Calculations on CsTiTaO5 (Pnma) with DFT-HSE06 yield a magnetization M of 0.0 μB per atom.
Calculations on Ti3ON (R3c) with r²SCAN+rVV10 yield a magnetization M of 0.0 μB per atom.
With DFT-r2SCAN, we obtain for ordered Zr0.75Ti0.25O2 (Ia-3) a magnetization M of 0.0 μB per atom.
Calculations on In2O3 (Pbcn) with DFT-HSE06 yield a magnetization M of 0.0 μB per atom.
Calculations on SrGdCuSe3 (Pnma) with r²SCAN+rVV10 (remark: the magnetic order is undecided) yield a magnetization M of 0.0 μB per atom.
Calculations on Ni6GeSi (P4/mmm) with DFT-r2SCAN yield a magnetization M of 0.0 μB per atom.
Calculations on CsCu5AuP2 (P3m1) with DFT-r2SCAN yield a magnetization M of 0.0 μB per atom.
With DFT-r2SCAN, we obtain for ordered CdTe0.5S0.5 (Pmc2_1) a magnetization M of 0.0 μB per atom.
With DFT-r2SCAN, we obtain for MgNb2Ir2Zn3 (I-42d) a magnetization M of 0.0 μB per atom.
Calculations on Be2GaSi2N5 (C222_1) with DFT-r2SCAN yield a magnetization M of 0.0 μB per atom.
With DFT-r2SCAN, we obtain for Ti4MoCo3 (P4/mmm) (remark: the magnetic order is undecided) a magnetization M of 0.3 μB per atom.
With DFT-r2SCAN, we obtain for WMo7Re (C2/m) a magnetization M of 0.0 μB per atom.
With r²SCAN+rVV10, we obtain for K2TiAs2 (Ibam) a magnetization M of 0.0 μB per atom.
Calculations on NaSr4B3N6 (Im-3m) with DFT-PBEsol yield a magnetization M of 0.0 μB per atom.
Calculations on YMoS3 (R-3) with DFT-r2SCAN yield a magnetization M of 0.0 μB per atom.
With r²SCAN+rVV10, we obtain for Na7TlCl8 (Fm-3m) a magnetization M of 0.0 μB per atom.
With DFT-PBEsol, we obtain for AcNbO4 (P2/c) a magnetization M of 0.0 μB per atom.
Calculations on Ba7S3F8 (R-3m) with r²SCAN+rVV10 yield a magnetization M of 0.0 μB per atom.
With DFT-HSE06, we obtain for LiSrP (P6_3/mmc) a magnetization M of 0.0 μB per atom.
Calculations on RhAsSe (P2_13) with r²SCAN+rVV10 yield a magnetization M of 0.0 μB per atom.
With r²SCAN+rVV10, we obtain for CsSc6In7Te14 (R-3) a magnetization M of 0.0 μB per atom.
With DFT-r2SCAN, we obtain for Mo2ReAsTe3 (P-1) a magnetization M of 0.0 μB per atom.
With DFT-HSE06, we obtain for CuGa2O2(AsO4) (C2/c) a magnetization M of 0.0 μB per atom.
Calculations on Hg5Cd12SnSe6S12 (Cm) with r²SCAN+rVV10 yield a magnetization M of 0.0 μB per atom.